First-principles data

- C<sub>4</sub>O<sub>2</sub>S<sub>4</sub> (space group P2<sub>1</sub>/c), pressurized to 1.5 GPa: HSE06+D3 calculated minimum direct band gap 3.481 eV, m<sub>h</sub>* (harmonic average over directions) 2.882 mₑ
- BiAcK$_2$S$_4$ (space group P2/m, no. 10): r2SCAN-L calculated minimum direct band gap 2.365 eV
- InBPSb (space group P3m1), uniaxially strained by -1.2% along [1-100]: HSE06 calculated minimum direct band gap 1.195 eV
- Pb3Sn2SSe4 (space group R3m): GAM (remark: doubtful: the cells may differ in a second way, such as a distortion that only some of them made, so their differences needn't come from the stated change) calculated minimum direct band gap 0.889 eV
- Cu<sub>6</sub>TaVTe<sub>8</sub> (space group P-4m2): sX-LDA calculated minimum direct band gap 1.361 eV
- ordered Cd<sub>0.4</sub>Zn<sub>0.6</sub>S<sub>0.6</sub>Se<sub>0.4</sub> (space group R3m), uniaxially strained by +0.8% along [0001]: r2SCAN calculated minimum direct band gap 1.703 eV
- C<sub>6</sub>N<sub>4</sub> (space group P-43m): HSE06+D3 calculated minimum direct band gap 5.259 eV
- 36H-SiC (space group P3m1), -0.75% equibiaxial strain in (0001): LDA calculated minimum direct band gap 2.897 eV; vs expt.: unstrained SiC (3C, F-43m): smallest direct gap 6.0 eV (298 K)
- InB<sub>3</sub>N<sub>4</sub> (space group Cm): MS1 calculated minimum direct band gap 0.168 eV
- CdSiBr<sub>6</sub> (space group R-3): DD-r2SCANH calculated minimum direct band gap 2.711 eV
- Al<sub>6</sub>MoO<sub>12</sub> (space group R-3): HSE06 calculated minimum direct band gap 3.979 eV
- pyrite-type SiN<sub>2</sub>, uniaxial ε_[001] = +2.4%, ε<sub>⊥</sub> = 0: HSE12 calculated minimum direct band gap 7.681 eV